First-principles data

Ru6Ta5MoNi4 (space group Fmm2); DFT (PBEsol); density of states within about 0.4 eV of the Fermi level: 1.010 states/eV per atom; energy of mixing from Ru3Mo3Ni2 and Ru3Ta3Ni2 in the P4mm structure: -20.20 meV/atom
Hf4GeC2S (space group P-6m2), neutral Hf interstitial, 32-atom cell; HSE06 hybrid DFT; density of states within about 0.4 eV of the Fermi level: 0.285 states/eV per atom
ScZr3N (space group Pm-3m), neutral Zr vacancy defect (VZr), 35 atoms/cell; DFT-LDA; density of states within about 0.4 eV of the Fermi level: 0.960 states/eV per atom
Ti6Ir7Al16 (space group Fm-3m), neutral Ti vacancy defect (VTi), 29 atoms/cell; HSE06 hybrid DFT; density of states within about 0.4 eV of the Fermi level: 0.367 states/eV per atom
Pd2F5 (space group P-1), neutral F vacancy defect (VF) (site 5 of 5), 28 atoms/cell; HISS (remark: doubtful: the result may owe much to the strain of another method's geometry); density of states within about 0.4 eV of the Fermi level: 0.213 states/eV per atom
Ti2MoNi9 (space group P4/mmm); HSE06 hybrid DFT; density of states within about 0.4 eV of the Fermi level: 0.797 states/eV per atom
Ba2Au3Cu (space group Fmmm), neutral Cu vacancy defect (VCu), 36 atoms/cell; HSE06 hybrid DFT; density of states within about 0.4 eV of the Fermi level: 0.319 states/eV per atom
SrRu2SiP (space group I4mm), neutral P-on-Ru antisite (PRu), 25 atoms/cell; HSE06 hybrid DFT; density of states within about 0.4 eV of the Fermi level: 0.298 states/eV per atom
Pt3Cu2Al10 (space group C2/m), neutral Pt-on-Al antisite (site 1 of 5), 45-atom cell; r2SCAN meta-GGA; density of states within about 0.4 eV of the Fermi level: 0.355 states/eV per atom
CaPt4Ge2 (space group P42/mnm), neutral H interstitial, 28-atom cell; GAM; density of states within about 0.4 eV of the Fermi level: 0.405 states/eV per atom
Hf6Zr2CN7 (space group Pmmm), B substituting for N (site 5 of 5), 1 in 14; HISS; density of states within about 0.4 eV of the Fermi level: 0.195 states/eV per atom
Pd9CuZn2 (space group P4/mmm), Zn-site Al (AlZn), site fraction 1/8; DFT (PBEsol); density of states within about 0.4 eV of the Fermi level: 0.841 states/eV per atom
TiAg2F8 (space group P-3m1); rSCAN; density of states within about 0.4 eV of the Fermi level: 0.139 states/eV per atom
V15Rh (space group Pm-3m); r²SCAN+SOC; density of states within about 0.4 eV of the Fermi level: 1.385 states/eV per atom
ScPd9Ag2 (space group P4/mmm); HSE06 hybrid DFT; density of states within about 0.4 eV of the Fermi level: 0.578 states/eV per atom
RuNi2Cu3 (space group Pm); HSE12s; density of states within about 0.4 eV of the Fermi level: 0.478 states/eV per atom
MgSc2In (space group Cmcm); optB88-vdW; density of states within about 0.4 eV of the Fermi level: 0.835 states/eV per atom
ZrTe (space group P-6m2), Ca substituting for Zr, 1 in 18; r2SCAN meta-GGA; density of states within about 0.4 eV of the Fermi level: 0.387 states/eV per atom
tetragonal Nb4N3, Nb-site W (WNb) (5-fold site), site fraction 1/20; HSEsol; density of states within about 0.4 eV of the Fermi level: 0.305 states/eV per atom
Zr3Hf3GeSi2 (space group P-62m); DFT (PBEsol); density of states within about 0.4 eV of the Fermi level: 0.660 states/eV per atom
Sr2Ga2Al (space group C2/m), Ga-site Ge (GeGa) (9-fold site), site fraction 1/12; HSE06 hybrid DFT; density of states within about 0.4 eV of the Fermi level: 0.373 states/eV per atom
Ti5C2N3 (space group Immm); WC; density of states within about 0.4 eV of the Fermi level: 0.337 states/eV per atom
L11 PtCu (space group R-3m), Cd substituting for Pt, 6.25% Cd; EV93; density of states within about 0.4 eV of the Fermi level: 0.497 states/eV per atom
Nb2Ru3Ni3Al4 (space group P1), neutral Al vacancy defect (VAl) (next to 5 Al, 1 Nb, 4 Ni and 4 Ru), 36 atoms/cell; r²SCAN+rVV10; density of states within about 0.4 eV of the Fermi level: 0.485 states/eV per atom
BaMg2AgIn (space group I4mm); DFT (PBEsol); density of states within about 0.4 eV of the Fermi level: 0.704 states/eV per atom
Au5In9Sn (space group Cm), Au-site Pd (PdAu) (site 1 of 5), site fraction 1/15; DFT (PBEsol); density of states within about 0.4 eV of the Fermi level: 0.342 states/eV per atom
Zr3AgZn2 (space group P4/mmm), neutral Zr vacancy defect (VZr) (8-fold site), 24 atoms/cell; BEEF-vdW; density of states within about 0.4 eV of the Fermi level: 0.909 states/eV per atom
WC-type NbN (space group P-6m2); vdW-DF2; density of states within about 0.4 eV of the Fermi level: 0.162 states/eV per atom
BaCaNi2Si2 (space group P4mm), Ba-site K (KBa), site fraction 1/4; TM; density of states within about 0.4 eV of the Fermi level: 0.707 states/eV per atom
LaNiN (space group P42/mmc), Ni-site Pd (PdNi), 12.5% Pd substitution; DFT (PBEsol); density of states within about 0.4 eV of the Fermi level: 0.551 states/eV per atom
MgLaPt4Al2 (space group R-3m), neutral interstitial Pt (Pt_i), 32 atoms/cell; r2SCAN meta-GGA; density of states within about 0.4 eV of the Fermi level: 0.360 states/eV per atom
ZrTiPt10 (space group C2/m); SCAN+rVV10; density of states within about 0.4 eV of the Fermi level: 0.762 states/eV per atom